Cu2BeGeS4 [I-42m] by r²SCAN -> minimum beryllium–sulfur bond distance d_min 2.14 Å, minimum germanium–sulfur bond distance d_min 2.26 Å, minimum copper–sulfur bond distance d_min 2.27 Å
Cs₂ReClF₅ [#107] by r²SCAN -> minimum rhenium–fluorine bond distance d_min 1.95 Å, minimum rhenium–chlorine bond distance d_min 2.36 Å, minimum cesium–fluorine bond distance d_min 3.27 Å
intermetallic Ag₅Au₅Sn₂ [#12] by r²SCAN -> nearest-neighbour Ag–Ag distance 2.87 Å, minimum silver–gold bond distance d_min 2.88 Å, minimum gold–tin bond distance d_min 2.89 Å, nearest-neighbour Au–Au distance 2.95 Å
GaSnO(BO₃) [#62] by r²SCAN -> minimum boron–oxygen bond distance d_min 1.37 Å, minimum gallium–oxygen bond distance d_min 1.91 Å, minimum tin–oxygen bond distance d_min 2.19 Å